Simulation summary

## 3C-silicon carbide (space group No. 216), Nb(Si) center, defects of charge +1 at 1 × 10²⁰ cm⁻³, no scattering by free electrons or holes
r2SCAN + T-matrix and Boltzmann transport results
remark: this method missed its lab check on dopants that give free carriers; the defect's scattering is probably a little low; may not be converged in the phonon mesh
phonon thermal conductivity at 200 K: 291 W/(m K)
phonon thermal conductivity at 400 K: 169 W/(m K)
phonon thermal conductivity at 600 K: 121 W/(m K)

## removal of a neutral CF₃ fragment from BH₂(CF₃)⁺ in vacuum to leave BH₂⁺
ωB97M-V//ωB97X-D3(BJ) results
remark: not checked against measurements
0 K dissociation energy: 1.10 eV

## gas-phase EI fragmentation BH₃(OH₂) + e⁻ → [BH₂(OH₂)]⁺ + H + 2e⁻
CCSD(T)//ωB97X-D3(BJ) results
remark: not checked against measurements
Eth (thermochemical, 0 K): 9.97 eV

## Si–N bond-breaking reaction between HF and Si(NH₂)₂(OH)-NHSiH₃ (silicon nitride in the cluster approximation) under aqueous conditions, 3 extra explicit H2O, [etchant] = 1 M, associative pathway
r2SCAN-D4/SMD//B3LYP-D4 results
remark: this method missed its lab check
ΔG (separated reactants → TS4, Si–F bond forms, T = 25 °C): -17.8 kJ/mol
free energy of the adduct INT4 relative to the isolated reactants at 25 °C: -67.6 kJ/mol
G_rel of the 5th intermediate (adduct, T = 25 °C, referenced to separated reactants): -30.8 kJ/mol
Gibbs energy of the sixth transition state relative to the separated reactants (H transfer, 25 °C): -28.9 kJ/mol
ΔG(INT6) vs. separated reactants (adduct, 25 °C): -24.6 kJ/mol
ΔG of the product complex vs. separated reactants (25 °C): -94.6 kJ/mol